Computed values

formula	symmetry	theory	largest on-site spin moment (sphere-integrated) [μB]	average spin splitting in the highest 1 eV of occupied states [eV]	splitting between spin-up and spin-down bands averaged over the bottom 1 eV of empty states [eV]	energy difference E_non-AM − EAM between the most stable non-altermagnetic and altermagnetic orders [meV per magnetic atom]
Sr2CuSi2O7	P-421m	r²SCAN	0.69	0.005	0.00	0.0